Computed values

hydroxylated α-cristobalite SiO₂(101) with 4.9 single silanols per nm², reaction Ge-O-H* + HfCl4 → Ge-O-HfCl3* + HCl (next cycle's ligand exchange; following O-H* + GeCl4 → O-GeCl3* + HCl and then O-GeCl3* + H2O → O-GeCl2(OH)* + HCl and then O-GeCl2(OH)* + H2O → O-GeCl(OH)2* + HCl and then O-GeCl(OH)2* + H2O → O-Ge(OH)3* + HCl; the grafted Ge is bonded to one O of the surface), periodic surface cell, 1.63 nm²; transition-state theory on HSE06-D3(BJ)//r2SCAN+rVV10 (remark: r2SCAN+rVV10 missed its lab check on barriers; the products lie above the transition state); log10 of the rate constant of crossing the barrier in s⁻¹ (from the adsorbed state, 100 °C) 1.9; log10 of the rate constant of crossing the barrier in s⁻¹ (from the adsorbed state, 200 °C) 4.3; log10 of the rate constant of crossing the barrier in s⁻¹ (from the adsorbed state, 300 °C) 5.9; log10 of the rate constant of crossing the barrier in s⁻¹ (from the adsorbed state, 400 °C) 7.0
β-Si₃N₄(0001) with 6.0 surface NH₂ and 6.0 surface NH species per square nanometre, reaction N-H* + GaEt3 → N-GaEt2* + C2H6 (first ligand exchange), periodic surface cell, 1.50 nm²; transition-state theory on r2SCAN+rVV10 (remark: this method missed its lab check on barriers); log10 of the rate constant of crossing the barrier in s⁻¹ (from the adsorbed state, 100 °C) -4.3; log10 of the rate constant of crossing the barrier in s⁻¹ (from the adsorbed state, 200 °C) -0.8; log10 of the rate constant of crossing the barrier in s⁻¹ (from the adsorbed state, 300 °C) 1.6; log10 of the rate constant of crossing the barrier in s⁻¹ (from the adsorbed state, 400 °C) 3.2
4H-SiC(0001̄) with bilayer-height steps and H termination away from the reaction site, reaction CH3* → CH2* + H* (decomposition of an adsorbed fragment; the group's H moves to a surface Si atom that is two bonds from its site) at two neighbouring atoms of a step's edge (Si-CH3 and bare Si), periodic surface cell, 2.62 nm²; transition-state theory on RPBE//r2SCAN+rVV10 (remark: r2SCAN+rVV10 missed its lab check on barriers); log10 of the rate constant of crossing the barrier in s⁻¹ (1100 °C) 8.3; log10 of the rate constant of crossing the barrier in s⁻¹ (1350 °C) 9.0; log10 of the rate constant of crossing the barrier in s⁻¹ (1600 °C) 9.6
bare GaAs(110) facet, reaction HfCl4 → HfCl3* + Cl* (dissociative adsorption), periodic surface cell, 1.35 nm²; transition-state theory on ωB97M-V//r2SCAN+rVV10 (remark: r2SCAN+rVV10 missed its lab check on barriers); log10 of the rate constant of crossing the barrier in s⁻¹ (from the adsorbed state, 100 °C) 6.3; log10 of the rate constant of crossing the barrier in s⁻¹ (from the adsorbed state, 200 °C) 7.6; log10 of the rate constant of crossing the barrier in s⁻¹ (from the adsorbed state, 300 °C) 8.5; log10 of the rate constant of crossing the barrier in s⁻¹ (from the adsorbed state, 400 °C) 9.1